DFT results

LiGa2Al3O8 (space group P4332); r2SCAN meta-GGA; mass density: 4.59 g/cm^3; energy relative to competing phases: -31 meV per atom; energy of cohesion: 5.74 eV per atom
U3V2O11(SeO4)3 (space group C2); r2SCAN+D4; mass density: 4.92 g/cm^3; energy relative to competing phases: 29 meV per atom
YZrN2 (space group R-3m); r2SCAN meta-GGA; mass density: 6.57 g/cm^3; energy relative to competing phases: -7 meV per atom; energy of cohesion: 6.82 eV per atom; D(E_F): 0.23 per eV per atom
HfTaC2 (space group P4/mmm); r2SCAN meta-GGA; mass density: 13.58 g/cm^3; energy relative to competing phases: 28 meV per atom; energy of cohesion: 8.30 eV per atom; D(E_F): 0.26 per eV per atom; vs experimental value: Ta0.5Hf0.5C (alloy, rock salt, Fm-3m): density 13.6 g/cm³ (X-ray diffraction)
KMg15Zn15GaTe32 (space group P1); HSEsol; mass density: 4.63 g/cm^3; energy relative to competing phases: 41 meV per atom
La12Mo11O36 (space group P-1); r2SCAN+U; mass density: 6.82 g/cm^3; energy relative to competing phases: 18 meV per atom
W3TeSe5 (space group Cm); r2SCAN+rVV10; mass density: 9.14 g/cm^3; energy relative to competing phases: 18 meV per atom; energy of cohesion: 5.09 eV per atom
Mg4Zr5 (space group P6_3mc); r2SCAN meta-GGA; mass density: 4.47 g/cm^3; energy relative to competing phases: 55 meV per atom; energy of cohesion: 3.89 eV per atom; D(E_F): 0.89 per eV per atom
Sb2(TeO6)(SO4)2 (space group R-3); r2SCAN meta-GGA; mass density: 4.65 g/cm^3; energy relative to competing phases: -38 meV per atom; energy of cohesion: 4.04 eV per atom
calcium metagermanate (space group C2/c); r2SCAN meta-GGA; mass density: 3.98 g/cm^3; energy relative to competing phases: 14 meV per atom; energy of cohesion: 5.42 eV per atom; vs experimental value: CaGeO3 (perovskite, Pnma): density 5.17 g/cm³
pašavaite (Pd3Pb2Te2); r2SCAN+rVV10; mass density: 9.93 g/cm^3; energy relative to competing phases: 7 meV per atom; energy of cohesion: 3.91 eV per atom; D(E_F): 0.23 per eV per atom; vs experimental value: density 10.18 g/cm³ (pašavaite, calculated from X-ray cell)
Mo3(OH)I5 (space group C2/c); r2SCAN meta-GGA; mass density: 5.01 g/cm^3; energy relative to competing phases: 68 meV per atom; energy of cohesion: 3.44 eV per atom